rhombohedral ordered Sc0.5Ga0.5N (space group R-3m), -0.75% uniaxial strain along [0001] by PBEsol => hole mass (harmonic mean over directions) 0.620 m_e
tetragonal ordered Hf0.25Zr0.75O2 (space group P-4m2) by PW91 (remark: doubtful) => hole mass (harmonic mean over directions) 1.562 m_e
hexagonal Cs5NaSe3 (space group P-62m) by PBE (remark: doubtful) => hole mass (harmonic mean over directions) 0.921 m_e
tetragonal BaCaHfO6Zr (space group I-4), -1% biaxial strain in the (100) plane by PBEsol (remark: doubtful) => hole mass (harmonic mean over directions) 1.272 m_e
monoclinic CsH2O4P (space group P21/m), -1.5% biaxial strain in the (001) plane by PBE (remark: doubtful) => hole mass (harmonic mean over directions) 5.740 m_e
tetragonal ordered Sn0.2Si0.8C (space group I-4m2), -3% biaxial strain in the (100) plane by LDA => hole mass (harmonic mean over directions) 0.581 m_e
triclinic ordered ZrBr2.5Cl1.5 (space group P1), +2.4% biaxial strain in the (010) plane by LDA (remark: doubtful) => hole mass (harmonic mean over directions) 1.433 m_e
trigonal C3PbSn2 (space group P3m1) by PBE => hole mass (harmonic mean over directions) 0.094 m_e, shear modulus (Hill average) 76.95 GPa, Young's modulus (Hill average) 184.8 GPa, elastic constant C11 221.5 GPa, elastic constant C12 52.19 GPa, elastic constant C13 35.26 GPa